Computed values

When ThNiGe (thorium nickel germanide) [P63/mmc, hexagonal] is calculated with DFT (r2SCAN), the E_form is -0.80 eV/atom. When BaGeSi5N8 [Cm, monoclinic] is calculated with hybrid DFT (HSE06), the E_form is -1.09 eV/atom. When Cr3H3SiCO6 [P-3] is calculated with r2SCAN+U+rVV10, the E_form is -1.83 eV/atom. We ran DFT (r2SCAN) on Nb2RuMo2Te4 (niobium ruthenium molybdenum telluride) [P4/m, tetragonal] and found that its E_form is -0.29 eV/atom. We ran r2SCAN+rVV10 on RbScTeS [R-3m] and found that its E_form is -1.69 eV/atom. When ScMg2CaSrLiN4 [P21/m, monoclinic] is calculated with DFT (r2SCAN), the E_form is -0.91 eV/atom. When CuSiO3 [P-1] is calculated with r2SCAN+U+rVV10, the E_form is -2.14 eV/atom. We ran r2SCAN+rVV10 on Zr6Sc4KC9F2 [R-3m, rhombohedral] and found that its E_form is -1.26 eV/atom. When TlHoSe2 [R-3m] is calculated with HSE06+D3, the E_form is -1.57 eV/atom. We ran DFT (r2SCAN) on the Mg-Ni-Rh compound Mg2NiRh [Fm-3m, cubic] and found that its E_form is -0.32 eV/atom. When NiO (nickel oxide) [P63/mmc, hexagonal] is calculated with r2SCAN+U, the E_form is -1.15 eV/atom. In experiments on NiO (NaCl type, Fm-3m), the formation enthalpy is -58.4 kcal/mol, or -1.27 eV/atom (298 K). When SnGa4Sb2Se [I-42m, tetragonal] is calculated with r2SCAN+rVV10, the E_form is -0.23 eV/atom. We ran r2SCAN+U on Zn4Fe2O7 [P21/m] and found that its E_form is -1.53 eV/atom. When Ta16Ca7PoO48 [Fmm2, orthorhombic] is calculated with HSEsol, the E_form is -3.02 eV/atom. When Na2Y3AgTe6 (sodium yttrium silver telluride) [C2/m, monoclinic] is calculated with r2SCAN+rVV10, the E_form is -1.38 eV/atom. When the Ca-Sc-Pt compound CaSc8Pt10 [I4/m, tetragonal] is calculated with DFT (r2SCAN), the E_form is -1.22 eV/atom.